Compound, Space group, Case, Theory, Remark, Effective mass of electrons [m₀]
Ga₂AlP₃, Cmc2₁, -, GGA-PBEsol, doubtful, 0.32
Ca₂PH, P6̄m2, pressure: 6 GPa, LDA, -, 1.57